DFT results

r2SCAN+rVV10 run on IrWTe4 (No. 8) finished: 5p-projected electron count per Te site in the occupied bands = 4.1, occupied Te 5p band center relative to the valence band maximum = -3.70 eV
DFT (r2SCAN) run on ScZnGa (No. 187) finished: 3d-projected electron count per Sc site in the occupied bands = 2.0, band center ε_3d − EF of occupied Sc states = -1.76 eV, 3d-projected electron count per Zn site in the occupied bands = 9.9, band center ε_3d − EF of occupied Zn states = -7.60 eV, 4s-projected electron count per Ga site in the occupied bands = 1.3, band center ε_4s − EF of occupied Ga states = -6.91 eV
DFT (r2SCAN) run on LaRuRhGa2 (No. 119) finished: 5d-projected electron count per La site in the occupied bands = 1.9, band center ε_5d − EF of occupied La states = -2.80 eV, 4f-projected electron count per La site in the occupied bands = 0.2, band center ε_4f − EF of occupied La states = -1.80 eV, 4d-projected electron count per Ru site in the occupied bands = 7.5, band center ε_4d − EF of occupied Ru states = -1.95 eV
r2SCAN+rVV10 run on Y6Se5 (No. 12) finished: 4d-projected electron count per Y site in the occupied bands = 2.2, 4p-projected electron count per Se site in the occupied bands = 4.5, band center ε_4p − EF of occupied Se states = -5.23 eV